Simulation summary

RbBa2Sr2Ca2H5S4 [I4/mmm]; r²SCAN; electronic permittivity by r2SCAN: 3.97
In2S2Te [I4_1md, No. 109]; HSEsol; formation energy: -0.58 eV/atom
Ga3Nb5Zn [P6_3/mcm, No. 193]; r²SCAN; net magnetic moment: 0.00 μB/atom
InNiSb [F-43m, No. 216]; r²SCAN; formation energy: -0.18 eV/atom
ZrIr2Zn [Fm-3m], (210) surface; r²SCAN; work function: 4.01 eV
PdTaW2 [P4/mmm, No. 123]; r²SCAN; density: 16.91 g/cm³; energy above competing phases: 28 meV/atom; cohesive energy: 7.19 eV/atom; states at Fermi level: 0.38 per eV per atom
Bi2O7Sn2 [P4_12_12, No. 92]; r2SCAN+rVV10; formation energy: -1.70 eV/atom
Cu2S [I4_132, No. 214], element: Cu, temperature: 600, vacancies: 0; PET-MAD corrected by r2SCAN, by classical dynamics; log tracer diffusion coefficient of Cu (or its upper limit) at 600 K in the perfect crystal: -4.93 log₁₀ of cm²/s; log10 of Cu's ionic conductivity (or its upper limit) at 600 K in the perfect crystal, in dynamics under a potential corrected by DFT: 0.53 S/cm; activation energy of Cu's diffusion in the perfect crystal, in dynamics under a potential corrected by DFT: 0.17 eV
Cd2MgSe2Te [Cmc2_1, No. 36]; HSE; calculated least direct gap: 2.18 eV; calculated band gap with spin-orbit coupling: 1.98 eV
CaInTe2 (111) surface [P4/mmm, No. 123]; r2SCAN+rVV10; work function: 4.11 eV
H2Na2TeZn [Pnma, No. 62]; an optimally tuned hybrid (PBE-based); tuned share of exact exchange at short range: 44.3 %; spread of the Wannier function that it's tuned on: 2.88 Å²
S16Se10Ti13 [P-3m1, No. 164]; r2SCAN+rVV10; volume: 20.2 Å³/atom